DFT results

Task: estimate the rev-vdW-DF2 result for hexagonal ArXe35 (space group P-6m2).
Answer: theoretical density 3.59 g/cm^3 and signed distance to the hull of all other phases (positive above) 1 meV atom⁻¹

Task: estimate the r2SCAN+rVV10 result for orthorhombic CsBa8O8 (space group Cmmm).
Answer: theoretical density 5.09 g/cm^3, signed distance to the hull of all other phases (positive above) 85 meV atom⁻¹, atomization energy per atom 5.01 eV atom⁻¹ and total DOS at the Fermi energy 0.08 per eV per atom